An O atom (in Cl4HOSi2; bonded to H and Si; accepting an H bond from O, donating an H bond to O) of the adsorbed product of the step O-Si(SiCl3)Cl2* + H2O → O-Si(SiCl3)Cl(OH)* + HCl (earlier: Si2Cl6 binds at O-H and loses Cl as HCl; SiCl3 = trichlorosilyl) on α-cristobalite SiO₂(101) slab with single (Q3) silanols at a coverage of 4.9 nm⁻² (at a coverage of 0.61/nm²) was studied in PBEsol ΔSCF on r2SCAN+rVV10 geometries (remark: its lab check passed, but had no case like this; the product may have lower forms), where its O 1s BE (vs. E_vac of the adsorbate-free surface, one-point calibration to experiment) equals 538.45 eV and its O 1s core-level shift with respect to the substrate line equals 0.51 eV. Within r2SCAN ΔSCF on r2SCAN+rVV10 geometries, a surface O atom (bonded to 2 Hf, and to C of the adsorbate; accepting an H bond from O; 1.8 Å below the adsorbate-free surface's top heavy atom) beside intact adsorbed hexafluoroacetylacetone (enol) on OH-terminated amorphous HfO₂ (6.7 OH nm⁻²) (at a coverage of 0.84/nm²) (remark: its lab check passed, but had no case like this; one small patch, and a learned potential made the glass; at best metastable, as a reacted form is lower; a bond of the surface opens) is found to have an O 1s BE (vs. E_vac of the adsorbate-free surface, one-point calibration to experiment) of 536.41 eV, an O 1s core-level shift with respect to the substrate line of 2.06 eV, an initial-state contribution to the O 1s core-level shift relative to the substrate peak of 1.44 eV and an O 1s XPS shift due to final-state effects, measured from the substrate's own peak of 0.62 eV. A surface O atom (bonded to 2 Al, and to Si of the adsorbate; 0.2 Å above the adsorbate-free surface's top heavy atom) beside intact adsorbed SiH2I2 on clean α-Al₂O₃(0001) (at a coverage of 0.73/nm²) was studied in HSE06 ΔSCF on r2SCAN+rVV10 geometries (remark: its lab check passed, but had no case like this; at best metastable, as a reacted form is lower), where its O 1s BE (vs. E_vac of the adsorbate-free surface, one-point calibration to experiment) equals 537.20 eV and its O 1s core-level shift with respect to the substrate line equals 1.96 eV.